First-principles data

r²SCAN + SOC + Boltzmann transport with a constant mean free path run on Ni3Sn-type Ni3Zr, r2SCAN structure (remark: the same calculation in r2SCAN missed its lab check; a component's sign depends on the scattering that is assumed; so anisotropic that a polycrystal's value can lie far from the mean) finished: ordinary low-field Hall coefficient RH for B ∥ a at 295 K (negative for electrons) = -4.29 ×10⁻¹⁰ m³/C, low-field ordinary Hall coefficient RH at 295 K for B ∥ c = 13.1 ×10⁻¹⁰ m³/C, ordinary ⟨RH⟩ (295 K, B → 0, orientation average) = 1.50 ×10⁻¹⁰ m³/C
LAK + Boltzmann transport with a constant mean free path run on alpha-ThSi2-type calcium disilicide, r2SCAN structure (remark: the same calculation in r2SCAN missed its lab check) finished: ordinary low-field Hall coefficient RH for B ∥ a at 295 K (negative for electrons) = 1.83 ×10⁻¹⁰ m³/C, low-field ordinary Hall coefficient RH at 295 K for B ∥ c = 0.771 ×10⁻¹⁰ m³/C, ordinary ⟨RH⟩ (295 K, B → 0, orientation average) = 1.48 ×10⁻¹⁰ m³/C
PBEsol + Boltzmann transport with a constant relaxation time run on TaSiAs in P4/nmm, tetragonal, r2SCAN structure (remark: the same calculation in r2SCAN missed its lab check on Hall coefficients for a constant mean free path; the mean Hall coefficient's sign depends on the scattering that is assumed) finished: ordinary low-field Hall coefficient RH for B ∥ a at 295 K (negative for electrons) = -2.93 ×10⁻¹⁰ m³/C, low-field ordinary Hall coefficient RH at 295 K for B ∥ c = -4.54 ×10⁻¹⁰ m³/C, ordinary ⟨RH⟩ (295 K, B → 0, orientation average) = -3.47 ×10⁻¹⁰ m³/C
PBEsol + Boltzmann transport with a constant mean free path run on RhSn2 in I4/mcm, r2SCAN structure (remark: the same calculation in r2SCAN missed its lab check) finished: ordinary low-field Hall coefficient RH for B ∥ a at 295 K (negative for electrons) = 2.04 ×10⁻¹⁰ m³/C, low-field ordinary Hall coefficient RH at 295 K for B ∥ c = -2.12 ×10⁻¹⁰ m³/C, ordinary ⟨RH⟩ (295 K, B → 0, orientation average) = 0.654 ×10⁻¹⁰ m³/C
LAK + Boltzmann transport with a constant relaxation time run on hexagonal Laves phase Ir2Mg, r2SCAN structure (remark: the same calculation in r2SCAN missed its lab check on Hall coefficients for a constant mean free path) finished: ordinary low-field Hall coefficient RH for B ∥ a at 295 K (negative for electrons) = 1.98 ×10⁻¹⁰ m³/C, low-field ordinary Hall coefficient RH at 295 K for B ∥ c = 5.42 ×10⁻¹⁰ m³/C, ordinary ⟨RH⟩ (295 K, B → 0, orientation average) = 3.13 ×10⁻¹⁰ m³/C
r²SCAN + SOC + Boltzmann transport with a constant mean free path run on Sr2Pd in Pnma, r2SCAN structure, axes b < a < c (remark: the same calculation in r2SCAN missed its lab check) finished: ordinary low-field Hall coefficient RH for B ∥ a at 295 K (negative for electrons) = -3.40 ×10⁻¹⁰ m³/C, ordinary low-field Hall coefficient RH for B ∥ b at 295 K (negative for electrons) = -4.93 ×10⁻¹⁰ m³/C, low-field ordinary Hall coefficient RH at 295 K for B ∥ c = -21.3 ×10⁻¹⁰ m³/C, ordinary ⟨RH⟩ (295 K, B → 0, orientation average) = -9.88 ×10⁻¹⁰ m³/C
PBEsol + Boltzmann transport with a constant mean free path run on BiPd2O4 in P-1, r2SCAN structure, axes a < b < c (remark: the same calculation in r2SCAN missed its lab check; it has a gap, or nearly one, in some functional, so may be no metal; a component's sign depends on the scattering that is assumed; so anisotropic that a polycrystal's value can lie far from the mean) finished: ordinary ⟨RH⟩ (295 K, B → 0, orientation average) = -19.1 ×10⁻¹⁰ m³/C
r²SCAN + Boltzmann transport with a constant mean free path run on Y4Rh9Si5 in R-3m, r2SCAN structure (remark: this method missed its lab check; so anisotropic that a polycrystal's value can lie far from the mean) finished: ordinary low-field Hall coefficient RH for B ∥ a at 295 K (negative for electrons) = 3.71 ×10⁻¹⁰ m³/C, low-field ordinary Hall coefficient RH at 295 K for B ∥ c = 7.26 ×10⁻¹⁰ m³/C, ordinary ⟨RH⟩ (295 K, B → 0, orientation average) = 4.89 ×10⁻¹⁰ m³/C
LAK + Boltzmann transport with a constant relaxation time run on Ni12Li2P7 in P-6, hexagonal, r2SCAN structure (remark: the same calculation in r2SCAN missed its lab check on Hall coefficients for a constant mean free path; a component's sign depends on the scattering that is assumed; so anisotropic that a polycrystal's value can lie far from the mean) finished: ordinary low-field Hall coefficient RH for B ∥ a at 295 K (negative for electrons) = 6.35 ×10⁻¹⁰ m³/C, low-field ordinary Hall coefficient RH at 295 K for B ∥ c = -2.12 ×10⁻¹⁰ m³/C, ordinary ⟨RH⟩ (295 K, B → 0, orientation average) = 3.53 ×10⁻¹⁰ m³/C
LAK + Boltzmann transport with a constant mean free path run on fluorite-type platinum dialuminide in Fm-3m, cubic, r2SCAN structure (remark: the same calculation in r2SCAN missed its lab check) finished: ordinary RH at 295 K (low-field limit, negative if electron-like) = 0.517 ×10⁻¹⁰ m³/C
r²SCAN + SOC + Boltzmann transport with a constant relaxation time run on PdH in Fm-3m, r2SCAN structure (remark: the same calculation in r2SCAN missed its lab check on Hall coefficients for a constant mean free path; the lattice has imaginary phonons at 295 K in one or more functionals) finished: ordinary RH at 295 K (low-field limit, negative if electron-like) = -0.712 ×10⁻¹⁰ m³/C
r²SCAN + SOC + Boltzmann transport with a constant relaxation time run on Y3Rh2Si3 in Cmcm, r2SCAN structure, axes a < b < c (remark: the same calculation in r2SCAN missed its lab check on Hall coefficients for a constant mean free path; the mean Hall coefficient's sign depends on the scattering that is assumed) finished: ordinary low-field Hall coefficient RH for B ∥ a at 295 K (negative for electrons) = 3.44 ×10⁻¹⁰ m³/C, ordinary low-field Hall coefficient RH for B ∥ b at 295 K (negative for electrons) = 0.812 ×10⁻¹⁰ m³/C, low-field ordinary Hall coefficient RH at 295 K for B ∥ c = 4.78 ×10⁻¹⁰ m³/C, ordinary ⟨RH⟩ (295 K, B → 0, orientation average) = 3.01 ×10⁻¹⁰ m³/C
HSE06 + Boltzmann transport with a constant relaxation time run on parkerite-type Bi2Pd3Se2, r2SCAN structure, axes c < b < a (remark: the same calculation in r2SCAN missed its lab check on Hall coefficients for a constant mean free path; the mean Hall coefficient's sign depends on the scattering that is assumed) finished: ordinary ⟨RH⟩ (295 K, B → 0, orientation average) = 2.84 ×10⁻¹⁰ m³/C
HSE06 + Boltzmann transport with a constant mean free path run on ZnSrSi in P6_3/mmc, hexagonal, r2SCAN structure (remark: the same calculation in r2SCAN missed its lab check; the mean Hall coefficient's sign depends on the scattering that is assumed; may not be converged; so anisotropic that a polycrystal's value can lie far from the mean) finished: ordinary low-field Hall coefficient RH for B ∥ a at 295 K (negative for electrons) = -28.4 ×10⁻¹⁰ m³/C, low-field ordinary Hall coefficient RH at 295 K for B ∥ c = -4.56 ×10⁻¹⁰ m³/C, ordinary ⟨RH⟩ (295 K, B → 0, orientation average) = -20.5 ×10⁻¹⁰ m³/C
r²SCAN + SOC + Boltzmann transport with a constant mean free path run on PuNi3-type Ir3Y, r2SCAN structure (remark: the same calculation in r2SCAN missed its lab check) finished: ordinary low-field Hall coefficient RH for B ∥ a at 295 K (negative for electrons) = 1.47 ×10⁻¹⁰ m³/C, low-field ordinary Hall coefficient RH at 295 K for B ∥ c = 2.42 ×10⁻¹⁰ m³/C, ordinary ⟨RH⟩ (295 K, B → 0, orientation average) = 1.79 ×10⁻¹⁰ m³/C
r²SCAN + Boltzmann transport with a constant relaxation time run on NiCo2S4 (nickel cobalt sulphide) in Fd-3m, cubic, r2SCAN structure (remark: this method missed its lab check on Hall coefficients for a constant mean free path) finished: ordinary RH at 295 K (low-field limit, negative if electron-like) = -0.812 ×10⁻¹⁰ m³/C